Computed values

crystal, space group, case, functional, remark, result
diamond (C), -, "substitutional Al adjacent to substitutional S, lowest-energy configuration for each charge state", DFT-HSE06, -, "ΔE_f (q = +1, E_F = E_VBM) at a hydrostatic volume change ΔV/V_0 = -1.5% 731 meV; ΔE_f (q = +1, E_F = E_VBM) at a hydrostatic volume change ΔV/V_0 = +1.5% -718 meV; ΔE_f at -2% biaxial strain in the (001) plane, lowest-energy defect orientation, q = +1, E_F = E_VBM 1853 meV; ΔE_f at +2% biaxial strain in the (001) plane, lowest-energy defect orientation, q = +1, E_F = E_VBM -1438 meV; change in defect formation energy at -1% strain under uniaxial stress along [110] for charge state +1, most favorable orientation, Fermi level at the VBM 399 meV; change in defect formation energy at +1% strain under uniaxial stress along [110] for charge state +1, most favorable orientation, Fermi level at the VBM -429 meV"
"amorphous mixed oxide of indium, gallium and zinc in the atomic proportions 1:2:1", -, "In atom (bonded to 5 O; 3.24 Å from the defect) at interstitial H (charge -1; as H on metal; nearest metals In at 1.7 Å, Ga at 2.5 Å, Ga at 3.1 Å, Ga at 3.1 Å and In at 3.2 Å)", DFT-r2SCAN, "not checked against measurements; a learned potential made the glass; usually not the lowest form at this charge; without the cell's charged background, about 0.2 eV higher per unit of positive charge; with the core hole its sign may differ", initial-state In 1s core-level binding energy shift relative to the In average in the defect-free film 0.02 eV; change in the atom's initial-state In 1s binding energy on introducing the defect 0.07 eV
anatase TiO2 with 3 Ta for Ti and 1 Li for Ti in 16 formula units, -, "lowest arrangement found, stress-free", DFT-PBEsol, the same calculation in r2SCAN+rVV10 missed its lab check; the rutile cell can't hold a distortion that may lower it; these methods wrongly put other TiO2 phases below rutile, ΔE_tot w.r.t. the rutile-type phase -34.1 meV per formula unit
SiO2, "P41212, #92", "low cristobalite, (001)[010] shear, all other stress components relaxed", DFT-r2SCAN, -, ε_⊥ (normal to the slip plane) at shear strain γ = 6.1% 0.0 %; ε_⊥ (normal to the slip plane) at shear strain γ = 6.6% 0.3 %
polar orthorhombic Hf0.25Zr0.75O2 (space group 29) with a cation-site Si fraction of 6.25%, -, "unstressed, one Zr23Hf7Si2O64 SQS, uniform polarization inversion, polar → tetragonal → reversed polar", HSE06 on r2SCAN+rVV10 geometries, not checked against measurements; a more distorted form of the stress-free polar phase is lower; the path passes a structure below both polar states, ferroelectric switching energy barrier 15.4 meV per formula unit
"hydroxylated wurtzite ZnO(0001), with 5.6 bridging OH per nm²", -, "reacted SiH4 (split into SiH3 (on O) and H (on Zn)), coverage 0.92 per nm²", r2SCAN on r2SCAN+rVV10 geometries, the slab has an unscreened polarization field; other products may be lower, ΔE_vac (adsorbate-covered minus adsorbate-free surface) 1.75 eV
monoclinic HfO2, -, "Ca replacing Hf adjacent to a F interstitial, spin magnetic moments of 1 and 0 μB in charge states -2 and -3, respectively, metastable in charge state -3", DFT-r2SCAN, one charge is never the lowest (negative U); such energies were too low in their lab check, "E_em^vert (e⁻ capture, initial q = -2) 1.32 eV"
"EtSH adsorbed on hydroxylated monoclinic ZrO2(001), with 7.5 bridging OH per nm²", -, molecularly adsorbed at 0.93 per nm², r2SCAN+rVV10, -, adsorption-induced deformation energy of the surface 0.14 eV; adsorbate preparation energy 0.02 eV; interaction energy of adsorbate and substrate frozen in their adsorbed geometries -1.05 eV; nonlocal correlation contribution to the adsorption energy (dispersion) -0.33 eV
amorphous In-Ga-Zn oxide (In:Ga:Zn = 1:3:2), -, "Ga atom (bonded to 4 O; 2.78 Å from the defect) at an O vacancy (charge +2; the missing O was bonded to 2 In and 1 Ga; nearest metals In at 2.2 Å, Ga at 2.8 Å, In at 3.0 Å, Zn at 3.2 Å and Ga at 3.3 Å)", DFT-r2SCAN, such values missed their lab check; a learned potential made the glass, nuclear quadrupole coupling constant C_Q of ⁷¹Ga 26.1 MHz; asymmetry parameter η of the electric field gradient tensor 0.88
beta-Ga2O3, "C2/m, #12", "Ca replacing Ga, Ga site with 6 O ligands, mean bond length 2.00 Å, net spin moment 2 μB when the charge is +1 and 1 μB when it is 0, metastable geometry at charge 0", DD-r2SCAN, such values missed their lab check, photoluminescence linewidth at 0 K for recombination of a conduction-band electron with the defect in charge state +1 0.57 eV
interstitial O near the interface of SiO2 on Si0.75Ge0.25(001) strained to Si, -, "1.7 Å into Si0.75Ge0.25 from interface 1, Si coordination 3 (charge +2) and 2 (charge 0)", DFT-HSE06, one site in one model; its rebonding leaves an atom further out short of a bond, "integrated spin density in charge state +1 1 μ_B; shortest interatomic distance from the O atom to a bonded neighbour, Si, charge state +1 1.755 Å; atomic charge of O in the intrinsic atomic orbital basis, charge state +1 -0.82 e; peak single-atom spin from Hirshfeld population analysis, on Ge, in the +1 charge state 0.40 μ_B"
In on Hf's site near the interface of amorphous HfO2 on amorphous InGaZn4O7, -, "2.0 Å into the amorphous HfO2 from interface 2, at a site bonded to 8 O", DFT-HSE06, one site in one model; includes a wider rearrangement of the stack; involves a charge at which the stack's own anions bond to each other; not converged with the cell's size; this method missed its lab check, "effective electron correlation energy, U_eff, of the defect in charge state 0 0.41 eV"
surface step AlH3(N(CH3)3)* → N(CH3)3* + AlH3* on F-precovered Rh(111) (9.9 F per nm²), -, surface cell area 1.01 nm², harmonic transition-state theory on rev-vdW-DF2, "this method missed its lab check on clean surfaces' barriers; any barrier to entering the layer is left out; may be too fast, as any rise to the separated fragments isn't counted", "log10(reaction probability per collision from the gas) at 300 °C, site blocking by the layer ignored 0.0"
hydroxylated α-Al2O3(0001) slab carrying 15.3 bridging OH groups per square nanometer of surface, -, "Cu atom (in C8H17Cu2N2; bonded to N and Cu, and to O of the surface; one of 2 alike) of the adsorbed product of the step O-H* + [Cu(iPr-amd)]2 → O-Cu2(iPr-amd)* + HiPr-amd (iPr-amd = N,N'-diisopropylacetamidinato), surface coverage 0.73 nm⁻²", HSE06 ΔSCF on r2SCAN+rVV10 geometries, not checked against measurements; the product may have lower forms; less sure for a transition metal in a compound, core-level Cu 2p3/2 binding-energy shift (relative to Cu bonded to 2 N in gaseous [Cu(iPr-amd)]2) -0.81 eV
wurtzite GaN with Cr on 16.7% of the cation sites, -, "stress-free, one quasi-random Ga40Cr8N48 cell", r2SCAN+rVV10, -, average effective coordination number of Ga 4.0; average length of bonds to Ga 1.945 Å; average effective coordination number of Cr 4.0; average length of bonds to Cr 1.956 Å; average effective coordination number of N 4.0; average length of bonds to N 1.947 Å
a-In-Zn-O (cation ratio In:Zn = 1:2), -, "In atom (bonded to 6 O; 2.60 Å from the defect) at an O vacancy holding two H (charge +2; as one H on metal and a hydroxyl; the missing O was bonded to 2 In and 2 Zn; nearest metals In at 2.1 Å, Zn at 2.1 Å, Zn at 2.4 Å, In at 2.8 Å and Zn at 3.0 Å)", DFT-r2SCAN, "such values missed their lab check, which had only other elements; a learned potential made the glass", quadrupole coupling constant C_Q of ¹¹⁵In -201 MHz; asymmetry parameter η of the electric field gradient tensor 0.68
amorphous In-Ga oxide (In:Ga = 1:5), -, "Ga atom (bonded to 5 O; 2.36 Å from the defect) at an O vacancy holding one H (charge +1; as H on metal; the missing O was bonded to 3 Ga; nearest metals Ga at 1.9 Å, Ga at 2.1 Å, Ga at 2.4 Å, Ga at 3.4 Å and Ga at 3.6 Å)", DFT-r2SCAN, such values missed their lab check; a learned potential made the glass; includes a lasting rearrangement of the glass, nuclear quadrupole coupling constant C_Q of ⁷¹Ga 32.7 MHz; asymmetry parameter η of the electric field gradient tensor 0.44
"parallel-stacked CdI2-type ZnBr2-on-SnSe2 bilayer, AbC BcA", -, "stacking listed bottom to top, anions in uppercase, layers strained to a common in-plane lattice constant", DFT (LDA), not checked against measurements, VB edge position relative to E_vac on the upper side -5.861 eV; conduction band minimum relative to the top vacuum level -5.282 eV
"amorphous mixed oxide of indium, gallium and zinc in the atomic proportions 2:1:2", -, "O atom (bonded to 1 In and 3 Zn; 3.85 Å from the defect) at two interstitial H from a split H2 (charge 0; as one H on metal and a hydroxyl; the metals nearest to either H are In at 1.9 Å, Zn at 2.4 Å, Zn at 2.4 Å, Zn at 2.5 Å and Zn at 2.5 Å)", DFT-r2SCAN, not checked against measurements; a learned potential made the glass; with the core hole its sign may differ, initial-state O 1s core-level binding energy shift relative to the O average in the defect-free film -0.07 eV; change in the atom's initial-state O 1s binding energy on introducing the defect 0.02 eV
gaseous AlBr3(NHMe2), -, name: tribromo(dimethylamine)aluminium, binary-encounter-Bethe (BEB) theory on G0W0 levels//ωB97X-D3(BJ), this method missed its lab check, peak electron-impact TICS 24.0 Å²
gaseous C6H5Br, -, name: bromobenzene, binary-encounter-Bethe (BEB) theory on G0W0 levels//ωB97X-D3(BJ), this method missed its lab check, peak electron-impact TICS 17.9 Å²
PtAl2, "Fm-3m, #225", Os replacing Al, PBEsol on r2SCAN geometries, not checked against measurements, "Os impurity formation energy, referenced to bulk Os and bulk Al 2.77 eV"
dissociation of adsorbed Al(CH3)3 into adsorbed Al(CH3)2 and CH3 on the Al/Ni-terminated NiAl(110) surface bearing 2.1 PF3 per nm², -, surface cell area 0.94 nm², harmonic transition-state theory on optB88-vdW//rev-vdW-DF2, "the same calculation in rev-vdW-DF2 missed its lab check on clean surfaces' barriers; may be too fast, as any rise to the separated fragments isn't counted", "log10(k_f/s⁻¹) at 200 °C 10.0; log10(k_f/s⁻¹) at 300 °C 10.4; log10(k_f/s⁻¹) at 400 °C 10.6; log10(reaction probability per collision from the gas) at 300 °C, site blocking by the layer ignored -0.3"
a-Ga-Zn-O (cation ratio Ga:Zn = 1:1), -, "Ga atom (with a share of the trapped electrons; neighbours O at 1.85, 1.87 and 1.94 Å; nearest metal Ga at 2.59 Å; 3.73 Å from the defect) at interstitial H (charge -1; as a hydroxyl; nearest metals Zn at 2.2 Å, Zn at 2.4 Å, Ga at 2.5 Å, Ga at 3.0 Å and Ga at 3.0 Å)", DFT-r2SCAN, "such values missed their lab check; a learned potential made the glass; metals trap two of the electrons; includes a lasting rearrangement of the glass; the sign means little, as η is near 1", nuclear quadrupole coupling constant C_Q of ⁷¹Ga 13.5 MHz; asymmetry parameter η of the electric field gradient tensor 0.87